First-principles data

According to r2SCAN+rVV10, SiHCl3 adsorbed on fluorinated rutile TiO2(110), with 5.2 terminal F and 5.2 bridging F per nm² (coverage 0.87 per nm², intact) (remark: the surface is metastable, as it has a lower form; at best metastable, as a reacted form is lower in r2SCAN+rVV10) has a shortest adsorbate-surface Cl(ads)···F(surf) contact (non-bonded) of 3.08 Å, a largest change in Si-Cl bond length on adsorption of -0.003 Å and a largest change in Si-H bond length on adsorption of 0.000 Å.